trigonal Pt2Al3 intermetallic in P-3m1, neutral Pt monovacancy, in the aluminum-rich limit, using a cell of 45 atoms
functional: r2SCAN+D3(BJ)
remark: doubtful: it includes the strain energy of another functional's geometry
ΔE_f: 0.82 eV